{"compound": "indium bismuthide", "space_group": "P4/nmm", "system": "(100) facet, 5.0 Å slab", "method": "DFT-PBE", "work function φ [eV]": 4.0}
{"compound": "rock salt lead telluride", "system": "(001) facet, 12.9 Å slab", "method": "HSE06@PBE", "conduction band minimum below the vacuum level [eV]": 3.4, "observed": "PbTe (Fm-3m): electron affinity 4.6 eV"}